PBEsol ΔSCF on r²SCAN+rVV10 geometries run on bare Si(100), with buckled dimers (p(2×2)), surface Si atom (bonded to 3 Si, and to Ta of the adsorbate; 0.2 Å below the adsorbate-free surface's top heavy atom) beside reacted Ta(NMe2)5 (split into C6H18N3Ta (on Si) and 2 × C2H6N (on Si)), coverage 0.85 per nm² (remark: its lab check passed, but had no case like this; other products may be lower) finished: binding energy Eb of the silicon 2p3/2 level with respect to the vacuum level of the surface without adsorbates (calibrated to one measured line) = 104.37 eV, Si 2p3/2 relative binding energy (substrate line set to zero) = 0.03 eV
PBEsol ΔSCF on r²SCAN+rVV10 geometries run on hydroxylated α-cristobalite SiO₂(101) (single silanols, 4.9 OH/nm²), surface Si atom (bonded to 3 O, and to O of the adsorbate; 1.9 Å below the adsorbate-free surface's top heavy atom) beside reacted butanal (turned into C4H9O2 (with OH from the slab, on Si)), surface coverage 0.61 nm⁻² (remark: its lab check passed, but had no case like this; other products may be lower) finished: binding energy Eb of the silicon 2p3/2 level with respect to the vacuum level of the surface without adsorbates (calibrated to one measured line) = 108.19 eV, Si 2p3/2 relative binding energy (substrate line set to zero) = -0.21 eV